| formula | system | method | remark | result |
|---|---|---|---|---|
| amorphous indium gallium zinc oxide with an atomic ratio of In:Ga:Zn = 1:3:6 | O atom (neighbours Ga at 1.85 Å (which has 4 O), Ga at 1.86 Å (4 O), Zn at 1.95 Å (4 O); 3.64 Å from the defect) at an O vacancy holding two H (charge 0; as two H on metals; the missing O was bonded to 1 Ga and 3 Zn; nearest metals Ga at 1.6 Å, Zn at 2.1 Å, Zn at 2.2 Å, Zn at 2.7 Å and Zn at 3.4 Å) | r2SCAN ΔSCF | not checked against measurements; a learned potential made the glass | ΔEB(O 1s) with respect to the pristine-film O average 0.37 eV |
| hydroxylated monoclinic HfO2(-111), with 2.3 terminal OH and 2.3 bridging OH per nm², after adding 3.1 HF per nm² | one impact of a neutral 25 eV Ar atom, normal incidence, impact line 0.31 Å from a Hf atom 2.1 Å below the top and 1.68 Å from an O atom 1.6 Å below the top, slab at 0 K | r2SCAN molecular dynamics | not checked against measurements; one trajectory, not a mean | substrate broken-bond count (final state) 0.00 |
| •Ga≡N3 defect near the interface of SiO2 on polar-face GaN | 0.7 Å into the GaN from interface 1, the Ga face, (0001), of GaN against SiO2, total charge 0, reaction: Ga-H → bare Ga + H on a nearby anion | r2SCAN + transition-state theory with a kT/h prefactor | one path at one site in one model; more than one step, with one saddle converged; not checked against measurements | decadic logarithm of the forward rate constant in 1/s, corrected for zero-point energy, at 125 °C -16.8; decadic logarithm of the forward rate constant in 1/s, corrected for zero-point energy, at 400 °C -4.4; log10(k_reverse [s⁻¹]) at 125 °C, incl. ZPE 8.2; log10(k_reverse [s⁻¹]) at 400 °C, incl. ZPE 10.3 |
| gas-phase oxidative addition Ir(acac)(cod) + CH4 → IrH(acac)(CH3)(cod) | acac: acetylacetonate, cod: 1,5-cyclooctadiene | ωB97X-D3(BJ) | a species has a lower, rearranged form | q_Hirshfeld(Ir) in the product 0.28 e |